DFT results

r²SCAN run on tetragonal Y3Al2 (space group P4_2/mnm) finished: mean on site force constant (Y) = 78 N/m, mean on site force constant (Al) = 77 N/m
r²SCAN run on KIn(SeO3)2 (space group Pnma) finished: mean on site force constant (K) = 48 N/m, mean on site force constant (In) = 248 N/m, mean on site force constant (Se) = 554 N/m, mean on site force constant (O) = 227 N/m
r²SCAN run on hexagonal BaSr2Y6O12 (space group P-6) finished: mean on site force constant (Ba) = 82 N/m, mean on site force constant (Sr) = 134 N/m, mean on site force constant (Y) = 238 N/m, mean on site force constant (O) = 140 N/m
r²SCAN run on tetragonal SrAg2Ge2 (space group I4/mmm) finished: mean on site force constant (Sr) = 63 N/m, mean on site force constant (Ag) = 59 N/m, mean on site force constant (Ge) = 104 N/m
r²SCAN run on Fe2As (space group P4/nmm) finished: mean on site force constant (Fe) = 118 N/m, mean on site force constant (As) = 129 N/m
r2SCAN+U run on triclinic MnNbF6 (space group P-1) finished: mean on site force constant (Mn) = 157 N/m, mean on site force constant (Nb) = 528 N/m, mean on site force constant (F) = 110 N/m
r2SCAN+rVV10 run on triclinic ScPSe2S2 (space group P-1) finished: mean on site force constant (Sc) = 120 N/m, mean on site force constant (P) = 329 N/m, mean on site force constant (Se) = 132 N/m, mean on site force constant (S) = 150 N/m
r2SCAN+rVV10 run on rock-salt PbSe (space group Fm-3m) finished: mean on site force constant (Pb) = 47 N/m, mean on site force constant (Se) = 57 N/m